Compound & System & Theory & q$_{IAO}$(Zn) [e] & Mean intrinsic atomic orbital charge per 5-aminotetrazolate ligand [e] & Total IAO partial charge of the H₂O ligand [e] & net charge of the coordinated OH group in the intrinsic atomic orbital basis [e] & IAO partial charge of the most positively charged hydrogen atom [e] \\
\hline
aqueous [Zn(CH$_2$N$_5$)$_2$(OH)(H$_2$O)]⁻ ion & distorted tetrahedral, singlet, ligand bound by 2 ring N; ligand, in any protonation state: 5-aminotetrazolate & ωB97M-V/SMD//B3LYP-D4 with no outer waters & 1.52 & -0.86 & 0.02 & -0.81 & 0.431 \\